MgZnSn₂O₆ (R3) by r²SCANh (remark: doubtful: it includes the strain energy of another functional's geometry) => enthalpy of mixing ΔH_mix from the R32 end members ZnSnO₃ and MgSnO₃ -3.707 meV per atom